r2SCAN+rVV10 gives one CO2 molecule in amorphous SiO2 of low density (at one cell's lowest site, centred 2.93 Å from the nearest atom of the undisturbed glass, closest contact C to O 2.94 Å, at rest) (remark: the glass is a bond-switching model) a 7th highest harmonic vibrational wavenumber of the guest in the rigid glass of 60 1/cm, a 8th highest harmonic vibrational wavenumber of the guest in the rigid glass of 50 1/cm and a 9th highest harmonic vibrational wavenumber of the guest in the rigid glass of 40 1/cm.
r2SCAN+rVV10 gives one Ne atom in amorphous BN with sp² bonding (transition state with closest guest–host pair Ne···N at 2.33 Å, in one cell's bottleneck, bounded by a ring of 7 B plus 7 N and centred 1.63 Å from the nearest atom of the glass without the guest) (remark: the glass is a bond-switching model; bonds of the glass change) a highest harmonic frequency of the guest (host atoms fixed) of 390 1/cm and a harmonic vibrational frequency of the guest's 2nd highest mode with the glass atoms frozen of 210 1/cm.
r2SCAN+rVV10 predicts that one H2O molecule in amorphous Si-O-C network in which 9% of the atoms are C and none are H (model stoichiometry Si42C10O64) (most stable site in a single supercell, center 2.67 Å from the nearest unperturbed host atom, shortest guest–host distance d(H–O) = 1.94 Å, static) (remark: the glass is a bond-switching model; for the intact gas, which may also react with the glass) has a highest harmonic frequency of the guest (host atoms fixed) of 3800 1/cm, a harmonic vibrational frequency of the guest's 2nd highest mode with the glass atoms frozen of 3670 1/cm, a harmonic vibrational frequency of the guest's 3rd highest mode with the glass atoms frozen of 1580 1/cm, a 4th highest harmonic vibrational wavenumber of the guest in the rigid glass of 550 1/cm, a 5th highest harmonic vibrational wavenumber of the guest in the rigid glass of 430 1/cm and a 6th highest harmonic vibrational wavenumber of the guest in the rigid glass of 330 1/cm.
r2SCAN+rVV10 gives one Ar atom in hydrogenated amorphous silicon carbon nitride (SiCN:H) with 39 at.% H (model composition Si36N22C28H54) (most stable site in a single supercell, center 2.94 Å from the nearest unperturbed host atom, shortest guest–host distance d(Ar–H) = 2.95 Å, static) (remark: the glass is a bond-switching model) a highest harmonic frequency of the guest (host atoms fixed) of 50 1/cm and a harmonic vibrational frequency of the guest's 2nd highest mode with the glass atoms frozen of 40 1/cm.
r2SCAN+rVV10 predicts that one NH3 molecule in Si27C18O45H54 supercell representing low-k OSG (SiCOH) with 2 terminal methyls per 3 Si (saddle point at one cell's diffusion bottleneck, centred 2.18 Å from the closest atom of the pristine glass, with a shortest contact of 2.12 Å (H–H)) (remark: the glass is a bond-switching model) has a highest harmonic frequency of the guest (host atoms fixed) of 3600 1/cm, a harmonic vibrational frequency of the guest's 2nd highest mode with the glass atoms frozen of 3570 1/cm, a harmonic vibrational frequency of the guest's 3rd highest mode with the glass atoms frozen of 3460 1/cm, a 4th highest harmonic vibrational wavenumber of the guest in the rigid glass of 1650 1/cm, a 5th highest harmonic vibrational wavenumber of the guest in the rigid glass of 1640 1/cm and a 6th highest harmonic vibrational wavenumber of the guest in the rigid glass of 1040 1/cm.
r2SCAN+rVV10 predicts that one CH4 molecule in amorphous Si4O5N2 (at one cell's bottleneck, in a ring of 6 Si, 1 N and 5 O atoms, centred 1.97 Å from the nearest atom of the undisturbed glass, closest contact H to N 2.04 Å, at the transition state) (remark: a learned potential made the glass) has a 13th highest harmonic vibrational wavenumber of the guest in the rigid glass of 370 1/cm and a 14th highest harmonic vibrational wavenumber of the guest in the rigid glass of 280 1/cm.
r2SCAN+rVV10 predicts that one Cl2 molecule in amorphous phosphosilicate with a 1:8 phosphorus-to-silicon atom ratio (represented by Si32P4O74) (transition-state structure in one cell's limiting constriction, whose centre lies 2.1 Å from the nearest atom of the undistorted network, shortest contact 2.73 Å from guest Cl to host O) (remark: the glass is a bond-switching model; what the saddle joins is unconfirmed; the top is approximate, as no saddle converged) has a highest harmonic frequency of the guest (host atoms fixed) of 540 1/cm, a harmonic vibrational frequency of the guest's 2nd highest mode with the glass atoms frozen of 220 1/cm, a harmonic vibrational frequency of the guest's 3rd highest mode with the glass atoms frozen of 190 1/cm, a 4th highest harmonic vibrational wavenumber of the guest in the rigid glass of 140 1/cm and a 5th highest harmonic vibrational wavenumber of the guest in the rigid glass of 80 1/cm.
r2SCAN+rVV10 gives one HCl molecule in hydrogenated amorphous carbon (a-C:H) with 36% H (modelled as C96H54) (at one cell's lowest site, centred 2.66 Å from the nearest atom of the undisturbed glass, closest contact H to C 1.99 Å, at rest) (remark: the glass is a bond-switching model; for the intact gas, which may also react with the glass) a highest harmonic frequency of the guest (host atoms fixed) of 2300 1/cm, a harmonic vibrational frequency of the guest's 2nd highest mode with the glass atoms frozen of 590 1/cm, a harmonic vibrational frequency of the guest's 3rd highest mode with the glass atoms frozen of 440 1/cm, a 4th highest harmonic vibrational wavenumber of the guest in the rigid glass of 130 1/cm, a 5th highest harmonic vibrational wavenumber of the guest in the rigid glass of 90 1/cm and a 6th highest harmonic vibrational wavenumber of the guest in the rigid glass of 40 1/cm.
r2SCAN+rVV10 gives one Cl2 molecule in bridged organosilica glass (SiCOH) with 25% CH2 and 75% O bridges (simulated as Si32C16O48H32) (most stable site in a single supercell, center 3.21 Å from the nearest unperturbed host atom, shortest guest–host distance d(Cl–O) = 2.70 Å, static) (remark: the glass is a bond-switching model; for the intact gas, which may also react with the glass) a highest harmonic frequency of the guest (host atoms fixed) of 510 1/cm, a harmonic vibrational frequency of the guest's 2nd highest mode with the glass atoms frozen of 90 1/cm, a harmonic vibrational frequency of the guest's 3rd highest mode with the glass atoms frozen of 90 1/cm, a 4th highest harmonic vibrational wavenumber of the guest in the rigid glass of 70 1/cm, a 5th highest harmonic vibrational wavenumber of the guest in the rigid glass of 40 1/cm and a 6th highest harmonic vibrational wavenumber of the guest in the rigid glass of 30 1/cm.
r2SCAN+rVV10 predicts that one Kr atom in amorphous SiOCN (hydrogen content 11 at.%, cell composition Si40O40N18C10H14) (most stable site in a single supercell, center 2.85 Å from the nearest unperturbed host atom, shortest guest–host distance d(Kr–H) = 2.85 Å, static) (remark: the glass is a bond-switching model) has a highest harmonic frequency of the guest (host atoms fixed) of 70 1/cm, a harmonic vibrational frequency of the guest's 2nd highest mode with the glass atoms frozen of 50 1/cm and a harmonic vibrational frequency of the guest's 3rd highest mode with the glass atoms frozen of 30 1/cm.
r2SCAN+rVV10 predicts that one H2O molecule in Si22C22O33H66 model of organosilicate glass (SiCOH) with a methyl-to-silicon ratio of 1 (transition-state structure in one cell's limiting constriction, whose centre lies 1.71 Å from the nearest atom of the undistorted network, shortest contact 1.87 Å from guest H to host O) (remark: the glass is a bond-switching model; a lower path may be missing) has a highest harmonic frequency of the guest (host atoms fixed) of 3780 1/cm, a harmonic vibrational frequency of the guest's 2nd highest mode with the glass atoms frozen of 3670 1/cm, a harmonic vibrational frequency of the guest's 3rd highest mode with the glass atoms frozen of 1610 1/cm, a 4th highest harmonic vibrational wavenumber of the guest in the rigid glass of 590 1/cm, a 5th highest harmonic vibrational wavenumber of the guest in the rigid glass of 470 1/cm and a 6th highest harmonic vibrational wavenumber of the guest in the rigid glass of 360 1/cm.
r2SCAN+rVV10 predicts that one Kr atom in hydrogenated amorphous silicon carbon nitride (SiCN:H) with 21 at.% H (model composition Si46N32C26H28) (most stable site in a single supercell, center 2.22 Å from the nearest unperturbed host atom, shortest guest–host distance d(Kr–H) = 2.28 Å, static) (remark: the glass is a bond-switching model) has a highest harmonic frequency of the guest (host atoms fixed) of 130 1/cm, a harmonic vibrational frequency of the guest's 2nd highest mode with the glass atoms frozen of 110 1/cm and a harmonic vibrational frequency of the guest's 3rd highest mode with the glass atoms frozen of 80 1/cm.